{"compound": "hexagonal AlN", "space_group": "No. 186", "system": "primary Al recoil, wurtzite-type, 192-atom supercell at 0 K, one trajectory, recoil atom 4-fold coordinated by N, launched with 51.4 eV along [-0.51 0.89 -0.38 -1], 42° from head-on with a bonding partner, N atom 4.3 Å along the launch line and 0.5 Å off it", "method": "r2SCAN molecular dynamics", "E_kin of the PKA at 3.52 fs [eV]": 46.62, "E_kin of the PKA at 4.72 fs [eV]": 43.44, "E_kin of the PKA at 7.21 fs [eV]": 37.80, "E_kin of the PKA at 10.57 fs [eV]": 30.88, "E_kin of the PKA at 15.88 fs [eV]": 23.87, "E_kin of the PKA at 23.79 fs [eV]": 12.29}
{"compound": "clean Pt(111)", "system": "surface Pt atom (bonded to 9 Pt, and to C of the adsorbate; 0.1 Å above the adsorbate-free surface's top heavy atom) beside the adsorbed product of the step RuCp2 → Ru(C5H5)* + C5H5*, surface concentration Γ = 0.94 nm⁻²", "method": "RPBE ΔSCF on r2SCAN+rVV10 geometries", "remark": "its lab check passed, but had no case like this; the program warned about the relaxation's electronic state; the product may have lower forms", "binding energy of the Pt 4f7/2 photoemission line (zero at the Fermi level, calibrated using one measured line) [eV]": 71.42, "ΔBE(Pt 4f7/2) vs. the substrate peak [eV]": 0.36}
{"compound": "Al3Zr", "space_group": "Pm-3m", "system": "stoichiometric crystal", "method": "r2SCAN + transition-state theory with r2SCAN vibrations", "remark": "this method missed its lab check on diffusion in compounds; a lower path may exist", "diffusion activation energy Q of Al for net transport, not tracer diffusion, at 300 °C [eV]": 1.66, "log10 of the mass-transport (non-tracer) diffusion coefficient of Al in cm²/s at 100 °C": -24.5, "log10 of the mass-transport (non-tracer) diffusion coefficient of Al in cm²/s at 300 °C": -16.7, "log10 of the mass-transport (non-tracer) diffusion coefficient of Al in cm²/s at 400 °C": -14.5, "diffusion prefactor D0 for net transport of aluminum, not tracer [cm²/s]": 0.008, "activation volume for net-transport (non-tracer) diffusion of Al [atomic volumes]": 0.92}
{"compound": "4H-SiC", "system": "Fe_Si center, 4H polytype, charge 0, spin 2, on the hexagonal site of Si, about Cs symmetry, nucleus: C with 3 Si at 1.85 to 1.86 Å and 1 Fe at 1.98 Å, 1.98 Å from the atom with the most spin", "method": "HSE", "smallest-magnitude principal value of the ¹³C hyperfine tensor [MHz]": 2.22, "intermediate-magnitude principal value of the ¹³C hyperfine tensor [MHz]": 3.81, "¹³C hyperfine tensor eigenvalue with the largest absolute value [MHz]": 15.4, "core contribution to A_iso(¹³C) [MHz]": -3.59}